- amorphous InGaZnO4, H atom (of a hydroxyl; nearest O at 0.977 and 1.86 Å; its O has Zn at 2.04 Å (which has 3 O), Ga at 2.06 Å (5 O), Ga at 2.20 Å (5 O)) at interstitial H (charge -1; as a hydroxyl; nearest metals Ga at 2.2 Å, Zn at 2.4 Å, Ga at 2.4 Å, In at 2.9 Å and Ga at 3.0 Å): HSE06 on r2SCAN geometries (remark: such values missed their lab check, which had only other elements; a learned potential made the glass; metals trap two of the electrons, and in HSE06 such forms are almost never as stable as charge +1; includes a lasting rearrangement of the glass) quadrupole coupling C_Q of ²H 0.258 MHz, field-gradient asymmetry η 0.03